crystal & system & functional & remark & transition-state energy relative to that on the clean surface, both referenced to the gas phase [eV] \\
\hline
reaction RhCp(CO)2* → Rh(CO)2* + (Cp)* on Rh(211) precovered with 7.9 O per nm² & surface cell area 1.78 nm² & optB88-vdW//rev-vdW-DF2 & the same calculation in rev-vdW-DF2 missed its lab check on clean surfaces' barriers; the layer rearranges into a higher form than its reference, and a lower one may exist; the clean surface's value is doubtful & 2.85 \\